According to DFT-r2SCAN, monoclinic InAl2P3 (space group Cc, monoclinic) (temperature: 600 K) has an a-axis lattice thermal conductivity of a single 100 nm grain of 4.5 W/(m K), a single-grain lattice thermal conductivity κl (b axis, 100 nm grain) of 3.7 W/(m K) and a c-axis lattice thermal conductivity of a single 100 nm grain of 5.0 W/(m K).